Simulation summary

r²SCAN+SOC gives La6CuAuGa4 intermetallic (I4/mmm, #139) a density of states within about 0.4 eV of the Fermi level of 0.773 states/eV per atom.
BEEF-vdW predicts that Ta2FeCoNi4 intermetallic (Cmmm, #65) has a density of states within about 0.4 eV of the Fermi level of 0.824 states/eV per atom, a spin polarisation near the Fermi level of -47.45 %, a largest spin moment on one atom of 1.807 μB and an energy of mixing from TaCoNi2 and TaFeNi2 in the I4/mmm structure of 4.593 meV/atom.